DFT results

- ordered Ni3Ga0.5Al0.5 (P4/mmm), at 4.5 GPa: AM05 spin polarisation near the Fermi level -26.27 %, largest spin moment on one atom 0.201 μB
- Ca2HfVO6 (P4/mmm), on the lattice of Ca2TiVO6: PBEsol spin polarisation near the Fermi level 73.07 %
- VGeSn (Fdd2): PBEsol spin polarisation near the Fermi level 32.58 %, largest spin moment on one atom 0.706 μB
- V3S4Se2 (P-3m1): PBE+D3(BJ) spin polarisation near the Fermi level 0.30 %, largest spin moment on one atom 0.407 μB
- LaFe3Si2 (P6/mmm): PBE (remark: not the ground state) spin polarisation near the Fermi level -62.48 %, largest spin moment on one atom 1.333 μB
- Zr2MoTiSe8, sheet: PBE spin polarisation near the Fermi level 13.02 %, largest spin moment on one atom 0.353 μB
- BaSrRuTiO6 (P42/mmc): r2SCAN spin polarisation near the Fermi level -74.78 %
- HfTi2VO8 (Pmmm), +1% uniaxial strain along [001]: PBE spin polarisation near the Fermi level 91.39 %, largest spin moment on one atom 1.000 μB, energy relative to the unstrained cell 1.224 meV/atom, uniaxial stress, positive in tension 3.490 GPa
- HfZr2VO8 (Amm2): PBEsol (remark: doubtful) spin polarisation near the Fermi level 99.63 %
- Li4Fe3CoO8 (R-3m), +1% uniaxial strain along [0001]: PBEsol spin polarisation near the Fermi level 1.20 %, largest spin moment on one atom 3.588 μB
- Mn2PCl (P3m1), spins alternating (0001) planes: PBEsol (remark: doubtful) spin polarisation near the Fermi level 13.70 %
- V3PdHg8 (P4/mmm), on the lattice of V3PdZn8: optB86b-vdW spin polarisation near the Fermi level 5.29 %, largest spin moment on one atom 1.544 μB
- chromium(III) vanadate (Pmn21): PBEsol (remark: doubtful: the average over energy may be far from the value at the Fermi level itself, and can even change the other way) spin polarisation near the Fermi level 92.66 %
- Sr2HfRuO6 (P4/mmm): PBE (remark: doubtful) spin polarisation near the Fermi level -45.58 %, largest spin moment on one atom 1.413 μB
- FeRhNi2 (F-43m): PBEsol (remark: doubtful) spin polarisation near the Fermi level -50.40 %
- AlRhCo2 (R-3m): PBEsol (remark: doubtful) spin polarisation near the Fermi level -15.68 %
- CrVAs2Cl2 (P-6m2), +1% uniaxial strain along [11-20]: LDA spin polarisation near the Fermi level 29.57 %
- Mo2TiVO8 (Pmmm): PBE spin polarisation near the Fermi level 39.92 %, largest spin moment on one atom 1.185 μB
- Cs2NaCoF6 (Fm-3m): r2SCAN spin polarisation near the Fermi level -100 %, largest spin moment on one atom 3.123 μB
- LaVO3 (Pm-3m): AM05 (remark: doubtful) spin polarisation near the Fermi level 21.35 %, largest spin moment on one atom 0.455 μB; vs measured: LaVO3 (distorted perovskite): ordered moment = 1.3 μB (for V, 4.2 K, neutron diffraction)
- Sc2RuFeO6 (R3): PBE (remark: doubtful) spin polarisation near the Fermi level 45.68 %
- CoTi (Pm-3m): rSCAN (remark: doubtful) spin polarisation near the Fermi level 66.78 %, largest spin moment on one atom 1.269 μB
- SrBeTiPb2 (P4/nmm), -1.5% biaxial strain in the (001) plane: MS2 spin polarisation near the Fermi level -15.59 %
- TiCr2MoN4 (Pmm2): PBEsol spin polarisation near the Fermi level -4.70 %, largest spin moment on one atom 0.116 μB
- VSn2S6, freestanding sheet, +1% biaxial strain in its plane: PBEsol spin polarisation near the Fermi level 90.16 %, largest spin moment on one atom 0.929 μB, energy relative to the unstrained cell 1.590 meV/atom, mean in-plane stress, positive in tension 0.828 N/m
- Cu2CoSnSe4 (I-42m), +1.2% biaxial strain in the (110) plane: PBEsol spin polarisation near the Fermi level -38.20 %, largest spin moment on one atom 1.789 μB, energy relative to the unstrained cell 1.594 meV/atom, mean in-plane stress, positive in tension 1.163 GPa
- Ni2In-type Mn2Sn: PBEsol spin polarisation near the Fermi level -16.16 %, largest spin moment on one atom 2.953 μB, Drude plasma energy (mean over directions) 3.855 eV, Drude plasma energy (along c) 3.252 eV, resistivity times mean free path, ρλ (mean over directions) 13.82 10⁻¹⁶ Ω m², resistivity times mean free path, ρλ (in the basal plane) 13.30 10⁻¹⁶ Ω m²
- Bi2RuAlO6 (P4/mmm): PBEsol spin polarisation near the Fermi level -4.20 %, largest spin moment on one atom 0.543 μB
- spinel LiCr2O4, on the lattice of LiMo2O4: PBEsol (remark: doubtful) spin polarisation near the Fermi level 99.56 %
- Sr3Mn2O5Br2 (I4/mmm): PBEsol (remark: doubtful) spin polarisation near the Fermi level 56.06 %
- MnPtSb (P4/nmm): LDA spin polarisation near the Fermi level 23.30 %, largest spin moment on one atom 3.708 μB; vs measured: MnPtSb (half-Heusler, F-43m): ordered moment = 4.02 μB (for Mn, spin moment only, XMCD sum rules)
- W4VN5 (I4/m), at 4.5 GPa: LDA spin polarisation near the Fermi level 51.53 %